r2SCAN gives HfSc2Zr (R3m) an average Bader charge of Sc of 1.02 e, an average Bader charge of Hf of -1.11 e and an average Bader charge of Zr of -0.93 e. r2SCAN predicts that O4PtV (I41md) has an average Bader charge of Pt of 1.74 e, an average Bader charge of V of 2.21 e and an average Bader charge of O of -0.99 e. r²SCAN+U gives Be2Cl6Co (C2/c) an average Bader charge of Be of 1.73 e, an average Bader charge of Co of 1.26 e and an average Bader charge of Cl of -0.78 e. r2SCAN predicts that 2H-LiNbS2 has an average Bader charge of Li of 0.89 e, an average Bader charge of Nb of 1.51 e and an average Bader charge of S of -1.20 e. r2SCAN gives ScPt6Ga (P4/mmm) an average Bader charge of Sc of 1.72 e, an average Bader charge of Pt of -0.45 e and an average Bader charge of Ga of 0.97 e. r2SCAN gives Sc3Zr2Cu3 (Immm) an average Bader charge of Sc of 1.47 e, an average Bader charge of Zr of 0.06 e and an average Bader charge of Cu of -1.51 e. r2SCAN gives AlCo6La12 (Im-3) an average Bader charge of La of 0.85 e, an average Bader charge of Co of -1.31 e and an average Bader charge of Al of -1.71 e. r2SCAN gives AlAu12Cu3 (P4/mmm) an average Bader charge of Cu of 0.41 e, an average Bader charge of Au of -0.25 e and an average Bader charge of Al of 1.71 e. r2SCAN predicts that Cs3O4Rh2 (Cmcm) has an average Bader charge of Cs of 0.82 e, an average Bader charge of Rh of 0.91 e and an average Bader charge of O of -1.07 e. r²SCAN+rVV10 predicts that C7H5IO (P21/c) has an average Bader charge of C of 0.10 e, an average Bader charge of H of 0.07 e, an average Bader charge of O of -1.19 e and an average Bader charge of I of 0.17 e. r2SCAN gives GaRhO3 (R-3) an average Bader charge of Ga of 1.98 e, an average Bader charge of Rh of 1.38 e and an average Bader charge of O of -1.12 e. r2SCAN gives Ag2CaF8Rh (P2/m) an average Bader charge of Ag of 1.01 e, an average Bader charge of Ca of 1.71 e, an average Bader charge of Rh of 1.76 e and an average Bader charge of F of -0.68 e. r2SCAN predicts that GaMnPdZn (F-43m) has an average Bader charge of Mn of 0.61 e, an average Bader charge of Pd of -0.82 e, an average Bader charge of Zn of 0.16 e and an average Bader charge of Ga of 0.05 e. r²SCAN+rVV10 predicts that Cs3NpSc3Se8 (R-3m) has an average Bader charge of Cs of 0.79 e, an average Bader charge of Sc of 1.82 e, an average Bader charge of Np of 1.89 e and an average Bader charge of Se of -1.21 e. r²SCAN+rVV10 gives Cl5HgPt (C2/c) an average Bader charge of Hg of 0.92 e, an average Bader charge of Pt of 0.89 e and an average Bader charge of Cl of -0.36 e. r²SCAN+U gives Ba6UO8 (Fm-3m) an average Bader charge of Ba of 1.47 e, an average Bader charge of U of 2.66 e and an average Bader charge of O of -1.43 e.